Simulation summary

crystal & symmetry & case & method & remark & result \\
\hline
the reaction Hf(Cp)* → Hf* + (Cp)* on Hf/N-terminated HfN(100) & - & - & harmonic transition-state theory on optB88-vdW//rev-vdW-DF2 & the same calculation in rev-vdW-DF2 missed its lab check on barriers; the program warned about an electronic state; the saddle has no imaginary mode on a rigid slab; close to its periodic image, so may depend on the cell's size; a much lower path may exist & log10(k1/s⁻¹), forward step, T = 200 °C -3.0; log10(k1/s⁻¹), forward step, T = 300 °C -0.2; log10(k1/s⁻¹), forward step, T = 400 °C 1.7; 300 °C reverse rate constant per site at unit coverages, log10(k/s⁻¹) 7.6 \\
pristine TiN(100) & - & reaction [C4H9O3P]H* + MoF6 → [C4H9O3P]MoF5* + HF at a full inhibitor layer of butylphosphonic acid (bound by BuPO3H2 → PC4H10O3* + ½ H2; 5.6 per nm²), 1.78 nm² cell, gas at 10 Pa & transition-state theory on rev-vdW-DF2//r2SCAN+rVV10 & not checked against measurements; from a constrained structure, not a true saddle; its electronic state is in doubt; with estimated vibrations & base-10 logarithm of the reactive sticking coefficient, 400 °C -31.8 \\
gas-phase reaction Nb(CH3O)5 → Nb(CH3O)3(HCHO) + CH3OH & - & - & transition-state theory on ωB97M(2)//PBE0-D3(BJ) with Lindemann falloff & the same calculation in ωB97M-V missed its lab check on main-group rates & log10 of the rate constant in s⁻¹ at 300 °C in 100 Pa of N2 -3.9 \\
rutile TiO2 with 1 Ti replaced by Sn in a supercell of 8 formula units & - & (101) film clamped to the lattice of IrO2, space group P-1, the ideal rutile cell's axes, single domain at 0 K and fixed strain & r2SCAN+rVV10 with PBEsol's Born charges and ε∞ & this method missed its lab check; a very soft mode makes the permittivity uncertain normal to the film; for one orientation of the dopants; undoped rutile TiO2 comes out much too soft & ⟨εs⟩ 790; static εr perpendicular to the film surface 940; a-axis static dielectric constant 1360; b-axis static dielectric constant 720; c-axis static κ 295 \\
MoF6(ads) on Mo3Si(110) with Si termination & - & - & optB88-vdW//rev-vdW-DF2 & the same calculation in rev-vdW-DF2 missed its lab check & Ead (negative = bound) -2.22 eV; formation energy with Mo(s), HF(g) and H2(g) as reference states -4.10 eV \\
*SiH3 → *SiH2 + *H over Ir(111) & - & - & harmonic transition-state theory on rev-vdW-DF2 & this method missed its lab check on barriers; no saddle was found on the path & log10(k1/s⁻¹), forward step, T = 200 °C 13.0; log10(k1/s⁻¹), forward step, T = 300 °C 13.1; log10(k1/s⁻¹), forward step, T = 400 °C 13.1; 300 °C reverse rate constant per site at unit coverages, log10(k/s⁻¹) 4.4 \\
hydrogenated amorphous silicon carbide (SiC:H) with 42% H (modelled as Si40C44H60) & - & reaction Si-CH3 + H2 → Si-H + CH4 of one molecule with one Si-CH3 bond, at one 1.89 Å bond picked for a low transition state, with the attacked Si bonded to 3 C and 1 Si, and the leaving C to 3 H and 1 Si at angles of 107°, 107° and 119° to the bond & r2SCAN on r2SCAN+rVV10 geometries & not checked against measurements; the glass is a bond-switching model & energy of the pre-reaction complex relative to the gas-phase molecule and the bare glass 0.42 eV \\
amorphous HfO2 with 6.7 OH per nm² & - & C atom (bonded to 3 H and C) of intact adsorbed EtI, coverage 0.84 per nm² & r2SCAN+rVV10 & one small patch, and a learned potential made the glass & shortest C–H bond length 1.09 Å; maximum C–H bond length 1.10 Å; bond distance R(C–C) 1.51 Å; vertical distance above the highest heavy atom of the adsorbate-free surface 0.2 Å \\
Mg adatom on a freestanding h-BN monolayer & - & - & r2SCAN+rVV10 & not checked against measurements & binding energy of the free neutral atom to the sheet (positive if bound) 0.14 eV \\
amorphous In-Zn oxide (In:Zn = 1:3) & - & O atom (bonded to 1 In and 4 Zn at 2.00 to 2.35 Å), defect-free, quenched sample 4 & HSE06 on r2SCAN geometries & such values missed their lab check; a learned potential made the glass & oxygen-17 quadrupolar coupling C_Q 2.82 MHz \\
TaP (tantalum phosphide) & I41md & [1-10](001) slip, between atomic planes 1.90 Å apart & DFT-r2SCAN & - & modulus of the Burgers vector for this slip 4.700 Å \\
the reaction MoO2Cl2(g) + 3/2 Si2H6(g) → Mo(s) + SiCl2(g) + 2 SiO(g) + 9/2 H2(g) & - & - & ωB97M-V with measured sublimation enthalpies & this method missed its lab check & 298 K reaction enthalpy 0.91 eV \\
the gas-phase reaction Se(NHMe)2 → Se(NHMe) + NHMe & - & - & PBE0-D3(BJ) & not checked against measurements & bond dissociation enthalpy, ΔH_298 200.6 kJ/mol; reaction entropy at a temperature of 298 K and a pressure of 1 bar 188 J/(mol K) \\
Ta (tantalum metal) & Im-3m & free-standing wire, 0.63 nm across and running along [110],, 8 atoms per repeat & DFT-r2SCAN & this method missed its lab check on elements' work functions; magnetic here, unlike the bulk, perhaps spuriously & workfunction ϕ 3.74 eV \\
HF2⁻-mediated Ge–Si bond scission in the SiGe model cluster Ge(SiH3)(OH)2-SiH3 in water & - & 1 further explicit water, etchant at 1 mol/L, associative path & ωB97M-V/SMD//B3LYP-D4 & this method missed its lab check; with so few waters the separated reactants lie too high, so the etchant seems too reactive & electronic energy change on forming the reactant complex from the isolated reactants -42.6 kJ/mol; electronic energy of TS1 (Ge–F bond formation) relative to the isolated reactants -13.3 kJ/mol; electronic energy change from the separated reactants to the first intermediate (adduct) -24.7 kJ/mol; electronic energy of the post-cleavage intermediate Int2 (new ligand on the central atom) relative to the separated-reactant asymptote 74.7 kJ/mol; third transition-state electronic energy for 3 hydrogen transfers, referenced to infinitely separated reactants 86.3 kJ/mol; electronic energy ΔE of the product complex referenced to the free reactants -90.0 kJ/mol \\
addition reaction VOCl3 + NH3 → V(NH2)(OH)Cl3 in the gas phase & - & - & ωB97M-V//ωB97X-D3(BJ) & not checked against measurements & 298 K activation enthalpy for the singlet channel measured from the separated-reactant asymptote 172.9 kJ/mol \\